According to harmonic transition-state theory on RPBE//rev-vdW-DF2, the reaction Ir(CH2CHCH2)(CO)3* → Ir(CH2CHCH)(CO)3* + H* on Ir(111) precovered with 3.1 CH2CHCH2 per nm² (1.61 nm² cell) (remark: a bond is so stretched that an adsorbate may be little more than its pieces; a ligand is bound by another atom than usual; the barrier may be far too high, as the path may not begin at the reactant's lowest pose; may be too fast, as any rise to the separated fragments isn't counted; the reactant is unbound in this method, so this means little) has a lg(k_fwd/s⁻¹) at 200 °C of 4.6, a lg(k_fwd/s⁻¹) at 300 °C of 6.2 and a lg(k_fwd/s⁻¹) at 400 °C of 7.3.
At the harmonic transition-state theory on optB88-vdW//rev-vdW-DF2 level, the reaction Rh(hfac)(CO)2* → Rh(CO)2* + hfac* on Rh(211) precovered with 4.5 Si per nm² (1.78 nm² cell, hfac: hexafluoroacetylacetonate) (remark: the same calculation in rev-vdW-DF2 missed its lab check on clean surfaces' barriers; DFT didn't follow the whole path; may be too fast, as any rise to the separated fragments isn't counted) shows a lg(k_fwd/s⁻¹) at 200 °C of 8.2, a lg(k_fwd/s⁻¹) at 300 °C of 9.0, a lg(k_fwd/s⁻¹) at 400 °C of 9.6 and a log10 of the probability of reaction per surface impingement from the gas at 300 °C of 0.0.
At the harmonic transition-state theory on rev-vdW-DF2 level, the reaction N2H4* → NH2NH* + H* on Ru(0001) precovered with 1.3 hfac per nm² (1.59 nm² cell, hfac: hexafluoroacetylacetonate) (remark: this method missed its lab check on clean surfaces' barriers) shows a lg(k_fwd/s⁻¹) at 200 °C of 3.1, a lg(k_fwd/s⁻¹) at 300 °C of 5.0, a lg(k_fwd/s⁻¹) at 400 °C of 6.3 and a log10 of the backward rate constant in site⁻¹ s⁻¹ at 300 °C and unit coverages of 0.1.